{"formula": "AgCa₂Pd₂", "sg": "Immm, #71", "xc": "LDA", "average DOS within approximately ±0.2 eV of the Fermi level [states/eV per atom]": 0.331}